Relaxed structures from a DFT study of interstitial H near the interface of SiO2 on the polar faces of Al0.25Ga0.75N

They can include metastable forms and reference structures, such as a clean host or a free molecule. Learned potentials proposed many of the starting structures, and made any amorphous part.

A periodic cell (Al20Ga59H7N75O73Si33, charge +1), relaxed in r2SCAN:
267
Lattice="11.4786 0 0 -0.4415 11.4701 0 0.8757 -0.6175 24.9292" pbc="T T T"
N 2.296 8.828 0.441
N 8.494 7.169 0.486
N 4.624 11.055 0.581
N 9.405 4.146 0.679
N 6.244 4.884 0.744
N 3.296 5.706 0.718
N 0.162 6.435 0.705
N 5.421 7.924 0.68
N 1.036 3.382 0.846
N 10.755 9.556 0.84
N 7.787 10.317 0.833
N 1.88 0.404 0.862
N 10.374 1.121 0.924
N 7.227 1.894 0.864
N 4.136 2.687 0.951
Ga 10.295 7.704 1.231
Ga 4.094 9.291 1.213
Ga 6.794 0.076 1.348
Ga 3.746 0.84 1.308
Ga 11.156 4.687 1.339
Ga 8.034 5.396 1.252
Ga 1.923 7.02 1.268
Ga 7.219 8.508 1.304
Al 1.053 10.056 1.283
Ga 9.015 2.383 1.405
Ga 2.788 3.963 1.427
Al 5.022 6.164 1.375
Al 9.486 10.845 1.438
Al 0.594 1.646 1.458
Ga 5.913 3.16 1.499
N 8.04 5.439 3.24
N 10.28 7.712 3.211
N 4.111 9.218 3.216
N 1.106 9.974 3.199
N 6.78 0.079 3.299
N 3.732 0.846 3.281
N 0.63 1.635 3.321
N 8.979 2.396 3.349
N 11.175 4.679 3.283
N 5.012 6.209 3.276
N 1.978 7.003 3.255
N 7.165 8.476 3.253
N 9.449 10.786 3.31
N 5.914 3.197 3.412
N 2.813 3.987 3.36
Ga 1.956 0.321 3.872
Ga 10.329 1.116 3.93
Ga 4.127 2.644 3.945
Ga 1.037 3.427 3.945
Ga 9.397 4.202 3.923
Al 6.325 4.967 3.92
Al 3.269 5.738 3.907
Ga 0.17 6.47 3.87
Ga 8.519 7.212 3.886
Al 5.429 7.979 3.86
Al 2.389 8.75 3.878
Ga 10.787 9.492 3.86
Ga 7.665 10.265 3.913
Ga 4.578 11.012 3.913
Ga 7.214 1.865 3.965
N 1.949 0.332 5.819
N 6.335 4.962 5.82
N 3.242 5.743 5.812
N 0.195 6.436 5.848
N 8.529 7.232 5.843
N 5.423 8.016 5.776
N 2.415 8.726 5.808
N 10.782 9.502 5.812
N 10.326 1.104 5.869
N 7.197 1.83 5.903
N 4.122 2.639 5.889
N 1.004 3.435 5.878
N 9.45 4.206 5.873
N 7.63 10.3 5.875
N 4.606 10.999 5.882
Al 1.936 6.969 6.416
Ga 10.311 7.725 6.443
Al 4.153 9.245 6.445
Ga 1.07 10.022 6.437
Ga 9.438 10.771 6.442
Al 6.771 0.079 6.478
Ga 3.71 0.83 6.478
Ga 0.629 1.615 6.462
Ga 8.985 2.392 6.451
Ga 5.905 3.177 6.491
Ga 2.789 3.947 6.457
Al 11.191 4.682 6.455
Ga 8.088 5.452 6.519
Ga 5.02 6.236 6.499
Ga 7.185 8.492 6.487
N 11.193 4.645 8.347
N 1.94 6.944 8.322
N 6.768 0.098 8.379
N 3.685 0.871 8.443
N 0.667 1.568 8.41
N 8.981 2.379 8.374
N 2.82 3.903 8.399
N 10.286 7.746 8.393
N 4.197 9.221 8.365
N 1.086 10.083 8.406
N 9.448 10.758 8.393
N 5.876 3.215 8.452
N 8.047 5.431 8.48
N 5.073 6.233 8.5
N 7.147 8.465 8.457
Ga 10.327 1.113 8.94
Al 4.128 2.663 8.947
Ga 0.128 6.442 8.932
Ga 2.397 8.745 8.895
Al 1.966 0.356 9.04
Ga 7.218 1.896 9.03
Ga 9.425 4.151 9.033
Ga 3.289 5.668 9.027
Ga 10.805 9.506 9.02
Ga 7.652 10.266 8.98
Ga 4.575 11.03 9.03
Ga 1.045 3.374 9.051
Al 6.33 4.938 9.139
Ga 8.526 7.227 9.104
Al 5.438 7.993 9.146
N 4.098 2.71 10.791
N 2.378 8.67 10.832
N 10.32 1.125 10.854
N 0.164 6.468 10.861
N 7.697 10.275 10.915
N 1.995 0.369 11.001
N 7.268 1.896 10.985
N 1.003 3.28 11.011
N 9.443 4.08 10.955
N 3.217 5.706 11.02
N 10.852 9.543 11.025
N 4.552 11.005 11.04
N 6.324 4.92 11.112
N 8.551 7.232 11.054
N 5.366 8.069 11.144
Al 1.887 6.937 11.159
Ga 9.469 10.81 11.318
Ga 3.808 0.979 11.489
Ga 11.213 4.656 11.527
Ga 1.189 10.024 11.545
Ga 6.814 0.102 11.562
Al 0.554 1.502 11.592
Al 9.029 2.34 11.579
Ga 5.834 3.065 11.586
Al 3.957 9.307 11.633
Ga 2.762 3.878 11.665
Ga 8.171 5.394 11.668
Ga 10.348 7.722 11.725
Ga 7.24 8.53 11.71
Ga 4.984 6.211 11.799
O 5.11 1.969 13.051
O 2.621 9.68 13.1
O 11.668 0.82 13.181
H 2.827 3.792 13.186
H 10.587 7.885 13.236
O 7.036 -0.054 13.329
O 9.306 2.033 13.268
O 11.403 5.156 13.265
O 8.703 5.269 13.391
O 7.557 8.909 13.478
O 4.971 6.143 13.638
Si 10.284 1.01 14.029
Si 7.516 10.382 14.128
O 9.099 10.98 14.148
Si 10.098 5.25 14.188
Si 5.231 2.284 14.652
Si 2.958 9.314 14.68
O 6.389 3.446 14.778
O 3.272 7.753 14.79
O 4.261 10.203 14.906
Si 4.161 6.4 15.002
O 3.752 2.718 15.154
O 10.167 4.014 15.226
O 10.104 6.57 15.185
O 3.038 5.251 15.271
O 10.713 1.481 15.523
O 5.676 1.062 15.607
H 10.807 9.967 15.639
O 6.806 10.368 15.604
O 1.184 3.29 15.692
Si 2.728 3.765 15.834
O 1.775 9.611 15.792
O 7.764 5.577 15.909
Si 5.316 10.948 15.88
Si 11.104 2.989 16.018
Si 7.128 4.065 16.086
Si 8.949 6.644 16.292
O 5.087 6.594 16.359
O 8.603 8.259 16.514
O 10.847 9.703 16.576
O 8.153 3.001 16.748
O 5.944 4.267 17.179
Si 1.017 9.418 17.205
O 3.014 3.775 17.406
Si 9.309 9.403 17.383
O 4.796 10.595 17.364
O 10.648 3.095 17.586
O 8.503 10.762 17.616
Si 5.597 5.766 17.688
O 9.473 6.215 17.761
O 1.021 7.963 17.893
Si 9.094 2.981 18.079
O 1.32 10.593 18.258
O 6.927 6.294 18.505
O 4.388 5.648 18.745
Si 3.127 4.625 18.752
O 9.971 9.017 18.79
Si 5.311 -0.403 18.91
O 8.919 1.596 18.883
O 1.815 5.567 18.915
Si 8.431 5.788 18.937
Si 8.41 0.083 18.974
O 4.412 0.935 19.102
O 8.594 4.178 19.067
O 6.837 0.025 19.152
Si 1.367 7.072 19.269
Si 1.634 -0.32 19.821
O 4.416 9.78 19.8
O 3.341 3.474 19.852
O 2.065 1.215 20.018
O 2.596 7.847 19.958
Si 3.553 1.897 20.109
Si 9.938 9.884 20.199
O 8.588 10.748 20.237
O 11.134 10.953 20.236
O 8.901 6.524 20.287
O 11.565 6.904 20.253
Si 3.249 9.122 20.719
O 2.092 10.257 20.807
Si 10.185 7.128 21.068
O 10.036 8.728 21.288
O 4.351 1.907 21.503
O 5.787 -0.258 22.077
O 3.63 8.646 22.22
Si 5.255 1.159 22.596
O 10.111 6.463 22.562
O 6.142 8.631 23.147
O 5.356 4.176 23.229
O 1.555 7.303 23.229
O 11.482 4.277 23.272
O 2.759 4.692 23.335
O 6.459 1.93 23.365
O 10.207 1.91 23.369
O 8.787 4.103 23.373
O 7.401 6.251 23.388
O 8.208 -0.571 23.549
O 1.553 0.865 23.482
O 4.678 6.601 23.532
Ga 6.021 10.37 23.523
O 8.741 8.325 23.552
Si 2.7 8.368 23.55
O 10.34 10.345 23.592
O 4.132 0.654 23.729
Ga 7.026 3.713 23.729
Ga 1.198 5.561 23.685
Si 8.956 6.738 23.68
O 2.017 9.857 23.658
Si 10.215 3.455 23.79
Si 4.209 5.065 23.845
Si 6.149 7.231 23.832
Ga 11.286 0.586 23.878
Si 2.722 -0.061 24.033
Si 8.87 9.852 23.992
H 1.942 2.755 24.75
H 11.576 9.032 24.748
H 8.065 1.251 24.768
H 5.103 2.116 24.867

A periodic cell (Al20Ga59H7N75O73Si33, charge +1), relaxed in r2SCAN:
267
Lattice="11.4786 0 0 -0.4415 11.4701 0 0.8757 -0.6175 24.9292" pbc="T T T"
N 8.53 7.176 0.51
N 2.347 8.841 0.464
N 4.676 11.08 0.587
N 9.46 4.16 0.693
N 3.346 5.723 0.733
N 0.209 6.447 0.726
N 5.459 7.953 0.697
N 6.287 4.903 0.751
N 1.938 0.429 0.889
N 10.434 1.136 0.936
N 7.286 1.917 0.868
N 1.093 3.401 0.861
N 10.805 9.57 0.861
N 7.84 10.35 0.868
N 4.193 2.702 0.953
Ga 10.345 7.718 1.237
Ga 4.144 9.321 1.22
Ga 6.842 0.101 1.35
Ga 3.805 0.857 1.315
Ga 8.083 5.404 1.256
Ga 1.974 7.04 1.274
Ga 7.267 8.533 1.309
Al 1.108 10.076 1.283
Ga 9.078 2.397 1.41
Ga 2.847 3.98 1.431
Ga 11.211 4.702 1.351
Al 5.075 6.188 1.378
Al 0.652 1.666 1.467
Ga 5.97 3.18 1.497
Al 9.546 10.866 1.451
N 8.118 5.458 3.247
N 10.357 7.735 3.223
N 4.19 9.245 3.232
N 1.183 9.999 3.211
N 6.855 0.105 3.308
N 3.807 0.868 3.299
N 0.706 1.661 3.336
N 11.253 4.7 3.302
N 5.09 6.235 3.285
N 2.054 7.031 3.263
N 7.242 8.499 3.263
N 9.533 10.813 3.328
N 9.061 2.416 3.361
N 5.994 3.218 3.413
N 2.888 4.011 3.371
Ga 2.03 0.343 3.877
Ga 10.411 1.14 3.944
Ga 4.209 2.669 3.938
Ga 9.475 4.223 3.928
Al 6.406 4.988 3.914
Al 3.346 5.768 3.901
Ga 0.252 6.497 3.871
Ga 8.599 7.232 3.886
Al 5.51 8.006 3.865
Al 2.47 8.777 3.881
Ga 10.869 9.514 3.867
Ga 7.747 10.29 3.906
Ga 4.66 11.034 3.92
Ga 7.295 1.888 3.964
Ga 1.115 3.449 3.957
N 2.041 0.36 5.838
N 6.437 4.984 5.814
N 3.337 5.784 5.808
N 8.635 7.254 5.846
N 5.529 8.047 5.787
N 2.52 8.759 5.815
N 10.888 9.528 5.825
N 10.434 1.135 5.894
N 7.303 1.855 5.906
N 4.226 2.67 5.884
N 1.101 3.461 5.905
N 9.548 4.231 5.883
N 0.303 6.469 5.852
N 7.74 10.329 5.868
N 4.713 11.024 5.901
Ga 2.901 3.988 6.432
Al 2.039 7.012 6.424
Ga 10.417 7.748 6.447
Ga 1.178 10.041 6.449
Ga 9.542 10.796 6.445
Al 6.891 0.102 6.476
Ga 3.811 0.863 6.456
Ga 0.733 1.64 6.488
Ga 9.085 2.42 6.458
Ga 6.013 3.2 6.48
Al 11.286 4.728 6.452
Ga 8.188 5.477 6.519
Ga 5.124 6.257 6.475
Ga 7.305 8.528 6.475
Al 4.256 9.269 6.455
N 11.296 4.717 8.346
N 2.065 7.006 8.343
N 6.921 0.12 8.38
N 3.804 0.911 8.416
N 9.094 2.404 8.39
N 5.998 3.232 8.444
N 2.956 3.966 8.371
N 10.415 7.771 8.394
N 7.307 8.508 8.444
N 4.325 9.24 8.396
N 1.222 10.1 8.424
N 9.577 10.791 8.394
N 0.798 1.606 8.494
N 8.163 5.45 8.485
N 5.199 6.248 8.466
Ga 10.418 1.128 8.945
Al 4.243 2.701 8.919
Al 2.124 0.352 9.033
Ga 7.328 1.917 9.04
Ga 1.181 3.49 8.967
Ga 9.542 4.176 9.041
Ga 3.412 5.732 9.025
Ga 0.266 6.503 8.973
Ga 2.523 8.783 8.964
Ga 10.921 9.532 9.032
Ga 7.806 10.297 9.034
Ga 4.712 11.092 8.97
Al 6.441 4.956 9.125
Ga 8.662 7.249 9.096
Al 5.62 7.986 9.075
N 4.203 2.745 10.751
N 10.482 1.173 10.89
N 1.151 3.431 10.931
N 0.334 6.536 10.912
N 4.69 11.072 10.942
N 2.116 0.401 11.044
N 7.37 1.906 11.012
N 9.567 4.078 10.966
N 3.356 5.774 11.001
N 8.694 7.233 11.037
N 5.608 8.034 11.04
N 2.589 8.756 10.989
N 10.989 9.544 10.97
N 7.894 10.322 10.985
Al 0.75 1.661 11.115
N 6.42 4.932 11.095
Al 2.054 7.01 11.292
Al 4.323 9.313 11.308
Ga 3.95 1.022 11.54
Ga 11.317 4.729 11.535
Ga 9.688 10.842 11.467
Ga 6.95 0.103 11.59
Al 9.135 2.336 11.611
Ga 5.926 3.084 11.566
Ga 2.917 3.948 11.624
Ga 8.265 5.406 11.629
Ga 10.473 7.764 11.737
Ga 7.427 8.541 11.722
Ga 1.253 10.033 11.674
Ga 5.108 6.232 11.809
O 5.031 1.89 12.994
H 2.916 3.844 13.139
O 9.181 1.71 13.242
O 10.874 -0.248 13.3
O 11.372 5.141 13.291
H 10.524 7.912 13.261
O 6.228 11.071 13.28
O 8.655 5.157 13.36
O 7.514 8.775 13.53
O 1.394 9.653 13.469
O 4.912 6.156 13.629
H 10.942 10.514 13.744
Si 10.036 5.172 14.186
Si 9.804 0.678 14.285
Si 7.074 10.135 14.282
O 3.084 7.776 14.467
Si 5.076 2.219 14.611
O 3.619 10.354 14.647
O 6.253 3.363 14.681
Si 2.414 9.256 14.668
O 8.374 10.999 14.801
Si 3.975 6.453 14.917
O 3.61 2.72 15.08
O 10.051 3.848 15.108
O 2.88 5.257 15.171
O 10.01 6.456 15.194
O 10.707 1.347 15.426
O 5.461 0.939 15.509
O 6.077 9.938 15.548
O 1.057 3.24 15.648
Si 4.736 10.827 15.748
Si 2.591 3.775 15.78
O 7.601 5.572 15.797
Si 10.987 2.876 15.962
Si 6.952 4.075 15.978
O 1.699 9.325 16.09
Si 8.799 6.617 16.243
O 4.818 6.65 16.332
O 8.456 8.207 16.433
O 7.964 3.001 16.636
O 10.704 9.637 16.64
O 5.72 4.293 17.009
O 4.179 10.574 17.236
O 2.858 3.788 17.35
Si 0.682 9.329 17.325
Si 9.233 9.361 17.285
O 10.44 2.953 17.5
O 8.312 10.674 17.496
Si 5.385 5.762 17.618
O 9.282 6.138 17.712
Si 8.869 2.899 17.989
O 0.751 7.875 18.049
O 6.739 6.227 18.438
O 1.105 10.503 18.376
O 8.58 1.512 18.742
Si 2.946 4.566 18.747
O 4.222 5.574 18.72
O 6.548 -0.178 18.833
Si 8.133 -0.035 18.803
O 9.627 8.918 18.801
Si 4.532 11 18.763
Si 8.244 5.716 18.885
O 8.399 4.098 18.988
O 1.63 5.48 18.968
O 4.209 0.926 19.068
Si 1.183 6.988 19.343
O 4.115 9.772 19.746
O 3.115 3.378 19.818
Si 1.384 -0.44 19.918
O 2.451 7.705 20.042
Si 3.369 1.817 20.137
O 8.289 10.728 20.141
O 1.908 1.073 20.176
Si 9.626 9.828 20.156
O 8.725 6.395 20.266
O 11.397 6.838 20.347
O 10.857 10.872 20.288
Si 3.039 9.049 20.721
O 1.802 10.084 20.907
Si 9.973 7.085 21.044
O 9.71 8.673 21.268
O 4.27 1.876 21.483
O 5.816 -0.235 22.042
O 3.588 8.647 22.203
Si 5.245 1.171 22.551
O 10.004 6.444 22.552
O 5.381 4.215 23.226
O 6.127 8.659 23.16
O 6.445 1.956 23.324
O 11.494 4.309 23.276
O 1.552 7.324 23.29
O 10.255 1.915 23.393
O 8.806 4.088 23.404
O 2.782 4.7 23.366
O 7.385 6.254 23.423
O 1.597 0.876 23.51
Ga 6.053 10.408 23.491
O 8.246 -0.556 23.569
O 4.677 6.634 23.559
O 8.712 8.329 23.645
Si 2.723 8.372 23.566
O 10.379 10.333 23.615
O 4.178 0.644 23.734
Ga 7.041 3.719 23.718
Ga 1.221 5.575 23.693
Si 8.937 6.741 23.717
O 2.048 9.861 23.729
Si 10.247 3.463 23.801
Si 6.152 7.261 23.848
Ga 11.33 0.58 23.877
Si 4.233 5.087 23.858
Si 8.904 9.864 24.02
Si 2.766 -0.052 24.056
H 8.137 1.269 24.771
H 1.997 2.774 24.764
H 11.626 9.044 24.768
H 5.161 2.118 24.866

A periodic cell (Al20Ga59H7N75O73Si33, net moment 1 μB), relaxed in r2SCAN:
267
Lattice="11.4786 0 0 -0.4415 11.4701 0 0.8757 -0.6175 24.9292" pbc="T T T"
N 2.278 8.832 0.44
N 8.478 7.169 0.483
N 4.602 11.051 0.58
N 9.383 4.149 0.678
N 6.223 4.887 0.742
N 3.275 5.71 0.715
N 0.14 6.439 0.696
N 5.404 7.921 0.678
N 1.014 3.387 0.842
N 10.734 9.555 0.835
N 7.763 10.312 0.829
N 1.854 0.404 0.861
N 10.353 1.127 0.922
N 7.204 1.895 0.861
N 4.111 2.692 0.954
Ga 8.012 5.4 1.247
Ga 10.273 7.704 1.225
Ga 4.074 9.289 1.208
Ga 6.772 0.074 1.34
Ga 3.721 0.84 1.298
Ga 11.134 4.692 1.331
Ga 1.9 7.024 1.259
Ga 7.2 8.505 1.298
Al 1.03 10.057 1.277
Ga 8.991 2.384 1.397
Ga 2.764 3.97 1.424
Al 4.999 6.166 1.371
Al 9.464 10.847 1.423
Al 0.572 1.649 1.451
Ga 5.89 3.162 1.495
N 8.011 5.443 3.235
N 1.95 7.008 3.248
N 10.252 7.715 3.205
N 7.135 8.478 3.247
N 4.083 9.22 3.212
N 1.078 9.978 3.193
N 6.749 0.083 3.291
N 3.702 0.849 3.276
N 0.604 1.641 3.314
N 8.95 2.401 3.34
N 11.148 4.686 3.278
N 4.983 6.213 3.272
N 9.421 10.79 3.298
N 5.885 3.201 3.407
N 2.784 3.994 3.358
Ga 1.926 0.323 3.869
Ga 10.301 1.121 3.917
Ga 4.097 2.648 3.938
Ga 1.008 3.431 3.941
Ga 9.369 4.205 3.915
Al 6.294 4.971 3.915
Al 3.239 5.745 3.904
Ga 0.143 6.477 3.866
Ga 8.49 7.217 3.88
Al 5.399 7.983 3.858
Al 2.359 8.755 3.873
Ga 10.758 9.497 3.852
Ga 7.636 10.269 3.901
Ga 4.548 11.015 3.908
Ga 7.185 1.869 3.958
N 1.91 0.335 5.816
N 6.296 4.968 5.811
N 3.206 5.755 5.809
N 0.165 6.448 5.843
N 8.493 7.24 5.834
N 5.384 8.023 5.772
N 2.378 8.735 5.799
N 10.746 9.508 5.801
N 10.292 1.113 5.851
N 7.164 1.836 5.893
N 4.086 2.645 5.879
N 0.971 3.441 5.873
N 9.417 4.212 5.863
N 7.592 10.306 5.857
N 4.568 11.003 5.877
Ga 8.953 2.395 6.445
Al 11.158 4.694 6.443
Al 1.906 6.986 6.42
Ga 10.274 7.735 6.437
Al 4.109 9.25 6.45
Ga 1.031 10.023 6.444
Ga 9.399 10.781 6.425
Al 6.735 0.085 6.468
Ga 3.669 0.837 6.474
Ga 0.59 1.619 6.463
Ga 5.868 3.181 6.484
Ga 2.757 3.957 6.453
Ga 8.051 5.457 6.504
Ga 4.984 6.244 6.501
Ga 7.146 8.504 6.48
N 11.158 4.667 8.329
N 1.91 6.971 8.326
N 6.729 0.107 8.361
N 3.634 0.88 8.431
N 0.62 1.575 8.408
N 8.948 2.386 8.366
N 5.832 3.219 8.441
N 2.787 3.919 8.392
N 10.24 7.755 8.384
N 7.102 8.477 8.447
N 4.142 9.225 8.367
N 1.03 10.082 8.409
N 9.397 10.774 8.357
N 8.003 5.433 8.459
N 5.033 6.241 8.499
Al 4.086 2.668 8.946
Ga 0.102 6.464 8.914
Al 1.915 0.352 9.037
Ga 10.278 1.102 8.96
Ga 7.179 1.903 9.017
Ga 1.008 3.391 9.026
Ga 9.39 4.164 9.008
Ga 3.246 5.686 9.039
Ga 2.347 8.769 8.957
Ga 10.726 9.534 9.023
Ga 7.621 10.282 8.982
Ga 4.534 11.037 9.014
Al 6.289 4.941 9.132
Ga 8.475 7.229 9.075
Al 5.393 8.005 9.149
N 4.053 2.706 10.792
N 0.139 6.495 10.844
N 10.273 1.12 10.867
N 9.412 4.105 10.921
N 2.32 8.713 10.91
N 7.643 10.29 10.896
N 1.932 0.363 10.984
N 7.234 1.909 10.966
N 0.971 3.32 10.972
N 3.177 5.723 11.031
N 8.486 7.22 11.035
N 10.72 9.56 10.99
N 4.51 11.023 10.99
N 6.288 4.917 11.092
N 5.329 8.074 11.135
Al 1.858 6.967 11.213
Ga 6.753 0.114 11.518
Ga 3.744 0.96 11.454
Al 0.526 1.551 11.538
Al 8.994 2.369 11.546
Ga 11.175 4.676 11.505
Ga 9.375 10.837 11.505
Ga 5.795 3.067 11.592
Ga 10.28 7.736 11.602
Ga 1.049 10.032 11.619
Ga 2.727 3.885 11.666
Ga 8.126 5.384 11.668
Ga 7.188 8.546 11.678
Al 3.945 9.342 11.699
Ga 4.96 6.215 11.799
O 5.135 2.001 13.055
O 11.719 1.047 13.176
O 9.279 2.162 13.244
H 2.775 3.764 13.185
O 11.378 5.235 13.221
H 11.296 8.402 13.24
O 3.03 9.717 13.215
O 6.922 -0.15 13.279
H 0.379 9.024 13.268
O 8.688 5.248 13.378
O 7.63 8.899 13.431
O 5.022 6.057 13.624
O 9.117 11.067 13.665
Si 10.296 1.127 13.937
Si 7.559 10.398 14.014
Si 10.086 5.272 14.175
Si 5.274 2.241 14.668
O 6.435 3.398 14.828
O 3.279 7.627 14.756
Si 3.173 9.23 14.778
Si 4.2 6.316 14.989
O 10.085 6.619 15.117
O 3.795 2.643 15.195
O 10.237 4.05 15.217
O 3.088 5.156 15.245
O 4.585 9.859 15.185
O 5.687 0.96 15.547
O 10.617 1.487 15.479
O 7.092 10.51 15.563
O 1.215 3.199 15.673
Si 2.754 3.693 15.843
O 1.963 9.571 15.823
O 7.82 5.571 15.924
Si 5.546 10.897 15.943
Si 11.121 2.964 15.997
Si 7.192 4.052 16.112
O 5.14 6.528 16.334
Si 8.99 6.691 16.297
O 8.684 8.285 16.566
O 10.966 9.691 16.681
O 8.223 2.989 16.766
O 6.017 4.24 17.217
Si 1.033 9.42 17.161
O 3.015 3.765 17.417
Si 9.52 9.413 17.401
O 5.183 10.649 17.481
O 10.71 3.079 17.57
Si 5.669 5.75 17.687
O 9.55 6.191 17.736
O 8.63 10.741 17.728
O 1.121 7.959 17.916
Si 9.166 2.97 18.099
O 1.517 10.558 18.235
O 6.998 6.287 18.503
O 4.45 5.65 18.732
Si 3.189 4.626 18.753
O 9.019 1.605 18.928
Si 8.515 5.793 18.925
O 9.948 8.916 18.89
Si 5.513 -0.401 19.028
O 1.895 5.571 18.963
Si 8.565 0.07 19.073
O 8.674 4.182 19.074
O 4.564 0.914 19.17
Si 1.444 7.092 19.276
O 7.005 0.042 19.403
Si 1.772 -0.342 19.755
O 3.46 3.47 19.837
O 4.558 9.743 19.838
O 2.149 1.22 19.938
O 2.661 7.861 20.011
Si 3.632 1.887 20.096
Si 10.057 9.84 20.229
O 11.289 10.87 20.197
O 8.98 6.519 20.287
O 11.651 6.879 20.286
O 8.776 10.796 20.359
Si 3.343 9.139 20.733
O 2.253 10.331 20.814
Si 10.264 7.123 21.074
O 10.162 8.713 21.362
O 4.338 1.917 21.544
O 5.767 -0.258 22.096
O 3.663 8.67 22.264
Si 5.242 1.158 22.618
O 10.134 6.445 22.578
O 6.162 8.625 23.148
O 5.34 4.167 23.234
O 1.554 7.305 23.225
O 11.482 4.253 23.281
O 2.744 4.696 23.334
O 6.448 1.924 23.393
O 10.179 1.906 23.374
O 8.773 4.101 23.372
O 7.401 6.246 23.387
O 1.537 0.877 23.488
O 4.68 6.594 23.528
O 8.744 8.321 23.544
Si 2.689 8.379 23.546
Ga 6.006 10.359 23.524
O 8.19 -0.571 23.558
O 10.328 10.347 23.615
Ga 7.013 3.711 23.727
Ga 1.179 5.566 23.669
Si 8.96 6.735 23.667
O 1.982 9.858 23.659
O 4.119 0.646 23.752
Si 10.198 3.451 23.789
Si 4.195 5.065 23.84
Si 6.148 7.224 23.828
Ga 11.27 0.59 23.87
Si 2.7 -0.062 24.029
Si 8.854 9.849 23.985
H 1.92 2.759 24.746
H 11.557 9.031 24.743
H 8.037 1.252 24.765
H 5.079 2.125 24.871
